First-principles data

1. (101)-oriented alpha-cristobalite SiO2 with 4.9 Q3 Si-OH surface sites per nm², band of the Hf-O stretch of O bonded to Hf and Mg (one mode per cell) at the reacting site after the step Mg-O-H* + Hf(NMe2)4 → Mg-O-Hf(NMe2)3* + HNMe2 (earlier: MgCp2 binds at O-H and loses Cp as CpH, then H2O replaces the grafted group's Cp with OH, releasing CpH), 1.6 nm² cell: r2SCAN+rVV10 (remark: not checked against measurements; the product may have lower forms) infrared intensity (per cell, field normal to the surface) 250 km/mol
2. β-Si3N4(0001) with surface densities of 6.0 nm⁻² for NH2 and 6.0 nm⁻² for NH, band of the free N-H stretch of hydrogen-bonded NH2 bonded to Hf and Si (the lower in wavenumber of 2 such; one mode per cell) at the reacting site before the step N-H* + N-Hf(NH2)3* → (N)2Hf(NH2)2* + NH3 (earlier: HfCl4 binds at N-H and loses Cl as HCl, then NH3 replaces the grafted group's Cl with NH2, releasing HCl (three times)), 1.5 nm² cell: GGA-PBEsol (remark: not checked against measurements; rough, from few k-points) infrared intensity (per cell, summed over both in-plane directions) 11 km/mol
3. bare InP(110), band of the Hf-P stretch of P bonded to Hf and three In (mixed with the symmetric Hf-Cl stretch of Cl bonded to Hf and In; motion of the slab's own bonds; one mode per cell) at the reacting site after the step HfCl4 → HfCl3* + Cl*, 1.5 nm² cell: r2SCAN+rVV10 (remark: not checked against measurements; noisy force constants; the product may have lower forms) infrared intensity (per cell, field normal to the surface) 13 km/mol
4. silicon (111) surface terminated with one OH group per outermost atom, band of the Si-O stretch of OH bonded to Si (4 modes per cell) at the reacting site after the step O-H* + MoO2Cl2 → O-MoO2Cl* + HCl, 1.2 nm² cell: GGA-PBEsol (remark: not checked against measurements; an idealized termination; the product may have lower forms) infrared intensity (per cell, field normal to the surface) 43 km/mol
5. amorphous InGaZnO4 with 6.9 OH per nm², band of the O-H stretch of OH bonded to Ga (one mode per cell) at the reacting site before the step O-H* + AlMe3 → O-AlMe2* + CH4, 1.2 nm² cell: rev-vdW-DF2 (remark: not checked against measurements; one small patch, and a learned potential made the glass) infrared intensity (per cell, field normal to the surface) 4.4 km/mol
6. bare (0001) surface of α-Al2O3, band of the symmetric C-H stretch of CH3 bonded to Si (2 modes per cell) at the reacting site after the step SiMe3Cl → SiMe3* + Cl*, 1.4 nm² cell: rev-vdW-DF2 (remark: not checked against measurements; other bonds also changed, which the equation doesn't show; the product may have lower forms) infrared intensity (per cell, field normal to the surface) 3.9 km/mol
7. ruthenium(0001) carrying a quarter monolayer of oxygen in hcp hollows, (2×2), band of the antisymmetric deformation of CH3 bonded to N (mixed with the umbrella of CH3 bonded to N; the higher in wavenumber of 2 such; 16 modes per cell) at the reacting site after the step Hf(NMe2)4 → Hf(NMe2)3* + NMe2*, 1.0 nm² cell: rev-vdW-DF2 (remark: not checked against measurements; the product may have lower forms) infrared intensity (per cell, field normal to the surface) 12 km/mol
8. Ge(111):H with one H on every atop site, band of the rock of CH3 bonded to Si (the 3rd highest in wavenumber of 3 such; one mode per cell) at the reacting site after the step Ge-H* + SiMe3(NMe2) → Ge-SiMe3* + HNMe2, 1.2 nm² cell: GGA-PBEsol (remark: not checked against measurements; the product may have lower forms) infrared intensity (per cell, field normal to the surface) 0.1 km/mol
9. bare (-111) surface of monoclinic HfO2, band of the antisymmetric Mo-Cl stretch of Cl bonded to Hf and Mo (mixed with the skeletal bend at Mo bonded to four Cl and two O; one mode per cell) at the reacting site after the step MoCl5 → MoCl4* + Cl*, 1.3 nm² cell: rev-vdW-DF2 (remark: not checked against measurements; the product may have lower forms; less sure, as it couples to atoms that were held) infrared intensity (per cell, field normal to the surface) 0.2 km/mol
10. bare Ta(110), band of the bend of CH bonded to two C and Ru (the 5th highest in wavenumber of 6 such; 2 modes per cell) at the reacting site after the step RuCp2 → Ru(C5H5)* + C5H5*, 1.2 nm² cell: r2SCAN+rVV10 (remark: not checked against measurements; the product may have lower forms) infrared intensity (per cell, field normal to the surface) 0.9 km/mol
11. TiN(111) terminated with a complete NH layer continuing the N sublattice, band of the symmetric Mo-O stretch of O bonded to Mo (one mode per cell) at the reacting site after the step N-H* + MoO2Cl2 → N-MoO2Cl* + HCl, 0.9 nm² cell: GGA-PBEsol (remark: not checked against measurements; an idealized termination; the product may have lower forms) infrared intensity (per cell, field normal to the surface) 16 km/mol
12. clean (111) surface of iridium, band of the skeletal bend at C bonded to three C and Ru (the higher in wavenumber of 2 such; 2 modes per cell) at the reacting site after the step Ru(EtCp)2 → C14H17Ru* + H* (Ru(EtCp)2 dissociates at a C-H bond of an ethyl's CH3), 1.0 nm² cell: r2SCAN+rVV10 (remark: not checked against measurements; the product may have lower forms) infrared intensity (per cell, field normal to the surface) 0.3 km/mol